{"compound": "La2Rh4NiPdB2", "space_group": "I4/mmm", "system": "+3% uniaxial strain along [001]", "method": "HISS", "lowest Γ-point phonon frequency excluding acoustic modes (imaginary reported as negative) [1/cm]": 66.66}
{"compound": "MgZn4Se3Te2", "space_group": "Cm", "system": "-2% biaxial strain in the (001) plane", "method": "HSE", "calculated minimum direct band gap [eV]": 2.205}